Task: estimate the r²SCAN+U+rVV10 result for NaVO2 [R-3m].
Answer: enthalpy of formation -2.4 eV per atom

Q: What does r²SCAN+rVV10 give for Sr11Os4O24 [No. 88]?
A: The enthalpy of formation is -2.5 eV per atom.

Measurements on LiBH4 (Pnma) find a formation enthalpy of -190.8 kJ/mol (298 K).
Task: estimate the r2SCAN result for LiBH4 [Cmc21].
Answer: enthalpy of formation -0.3 eV per atom

Experiment gives BaAl2O4 (P63) a formation enthalpy of -2327.6 kJ/mol (298 K).
Q: What does PBE give for barium aluminum oxide [No. 82]?
A: The enthalpy of formation is -3.0 eV per atom.

Q: What does r²SCAN+rVV10 give for K4H2S [R-3m]?
A: The enthalpy of formation is -0.7 eV per atom.

Task: estimate the r2SCAN result for LaFe4P2 [P42/mnm].
Answer: enthalpy of formation -0.6 eV per atom

Q: What does r2SCAN give for Li2Pt4ZnAl [No. 123]?
A: The enthalpy of formation is -0.8 eV per atom.

Task: estimate the r2SCAN result for KLaMg4As4 [C2/c].
Answer: enthalpy of formation -1.0 eV per atom

Experiment gives NaF (Fm-3m) a formation enthalpy of -575.4 kJ/mol (298 K).
Q: What does HSE06 give for sodium fluoride [No. 160]?
A: The enthalpy of formation is -2.8 eV per atom.

Task: estimate the r²SCANh result for PtSiS [No. 4].
Answer: enthalpy of formation -0.8 eV per atom

Q: What does r²SCAN+rVV10 give for PdBi2 [No. 139]?
A: The enthalpy of formation is -0.2 eV per atom.

Task: estimate the r2SCAN result for FeAuSe2 [No. 33].
Answer: enthalpy of formation -0.2 eV per atom

Task: estimate the PBE result for Tm3Rh2In4 [No. 174].
Answer: enthalpy of formation -0.7 eV per atom

Task: estimate the r2SCAN result for ordered NaHg0.25Cd0.5Zn0.25 [No. 115].
Answer: enthalpy of formation -0.1 eV per atom

Task: estimate the r²SCAN+rVV10 result for VP2O7 [No. 43].
Answer: enthalpy of formation -2.4 eV per atom

Q: What does r2SCAN give for TaFeB [No. 189]?
A: The enthalpy of formation is -0.6 eV per atom.

Task: estimate the r2SCAN result for LiLaAu4O8 [No. 82].
Answer: enthalpy of formation -1.1 eV per atom

Q: What does r²SCAN+U give for MnPdF4 [No. 65]?
A: The enthalpy of formation is -2.2 eV per atom.

Q: What does r²SCAN+rVV10 give for RbLiBr2 [Cmcm]?
A: The enthalpy of formation is -1.9 eV per atom.

Q: What does PBE give for NaAgF4 [No. 140]?
A: The enthalpy of formation is -1.7 eV per atom.

Experimentally, FeSb (P63/mmc) has a formation enthalpy of -10 kJ/mol, or -0.052 eV/atom.
Task: estimate the r2SCAN result for iron monoantimonide [No. 62] (no spin).
Answer: enthalpy of formation 0.4 eV per atom

Q: What does r2SCAN give for FeRhIr [No. 107]?
A: The enthalpy of formation is -0.1 eV per atom.

Q: What does r²SCAN+rVV10 give for PbThF6 [No. 67]?
A: The enthalpy of formation is -3.8 eV per atom.

Q: What does PBE give for Na2CaBr4 [No. 65]?
A: The enthalpy of formation is -1.8 eV per atom.

Q: What does r²SCAN+U give for tetragonal spinel cobalt manganite?
A: The enthalpy of formation is -1.8 eV per atom.

Q: What does r2SCAN give for TiCCl4F4 [P-1]?
A: The enthalpy of formation is -1.9 eV per atom.

Q: What does r²SCAN+rVV10 give for Ba4(Se2)(HF2)2F4 [P-1]?
A: The enthalpy of formation is -3.1 eV per atom.

Task: estimate the r²SCAN+rVV10 result for Hf3Bi [No. 164].
Answer: enthalpy of formation 0.0 eV per atom

Task: estimate the r²SCAN+rVV10 result for FeGa2Se4 [P-42c].
Answer: enthalpy of formation -0.6 eV per atom

Task: estimate the r2SCAN result for RbKSrWO5 [P4/nmm].
Answer: enthalpy of formation -2.5 eV per atom

Q: What does r2SCAN give for SrCdHf2O6 [R3]?
A: The enthalpy of formation is -3.2 eV per atom.

Task: estimate the r²SCAN+rVV10 result for NaPbBiCl6 [No. 174].
Answer: enthalpy of formation -1.5 eV per atom